Computed values

Crystal  Symmetry  Case  Theory  Remark  Surface energy [J/m2]
AgBHg$_{2}$Se$_{4}$  I$\bar{4}$  (100) surface plane, 14.4 Å film  LDA  doubtful: it includes the strain energy of another functional's geometry  0.58
lanthanum ruthenium aluminum oxide (La$_{2}$RuAlO$_{6}$)  R$\bar{3}$  (11$\bar{2}$0) surface plane, 5.5 Å film  PBEsol  -  1.21
carbon nitride imide (HC$_{2}$N$_{3}$)  -  (110) surface plane, 3.9 Å film  PET-MAD-S 1.6 (machine-learned potential)  -  0.34
V2Rh3  Immm  (010) surface, 5.4 Å film  MACE-MPA-0 (machine-learned potential)  doubtful: the cell's symmetry or starting geometry may have kept it from a lower structure  2.49
BaBiCdPSr  Cmc2$_{1}$  (100) surface plane, 9.2 Å film  PBEsol  -  0.68
lanthanum cobalt nitride (LaCoN$_{3}$)  P$\bar{1}$  (100) surface plane, 4.0 Å film  r²SCAN  -  0.62
titanium indium nitride (Ti$_{2}$InN)  R3m  (11$\bar{2}$0) surface plane, 4.6 Å film  PBEsol  -  1.99
potassium gold silver oxide (K$_{2}$AuAgO$_{4}$)  Amm2  (010) surface plane, 6.4 Å film  MACE-MPA-0 (machine-learned potential)  -  0.25
Mg2Zn3S4Te  R3m  (11-20) surface, 3.9 Å film  N12  doubtful: it includes the strain energy of another functional's geometry  0.17
Hf2FeCu  P4/mmm  (110) surface, 6.6 Å film  HSE12  doubtful: it includes the strain energy of another functional's geometry  1.89
Pd$_{2}$Au$_{8}$Al intermetallic  C2/m  (100) surface plane, 6.9 Å film  EAM (force field)  -  1.36
Ba4PbAt4  C2/m  (110) surface, 9.6 Å film  PBEsol  -  0.38
palladium telluride (Pd$_{2}$Te$_{3}$)  R$\bar{3}$  (10$\bar{1}$0) surface plane, 8.1 Å film  MACE-MPA-0 (machine-learned potential)  -  0.43
Pd$_{5}$Au intermetallic  C2/m  (100) surface plane, 6.8 Å film  MACE-MPA-0 (machine-learned potential)  -  1.24
Nb$_{4}$Au intermetallic  C2/m  (001) surface plane, 10.8 Å film  HSE06  doubtful: it includes the strain energy of another functional's geometry  2.31
ordered CdSe$_{0.2}$Te$_{0.8}$  I$\bar{4}$m2  (100) surface plane, 4.5 Å film  PBEsol  -  0.24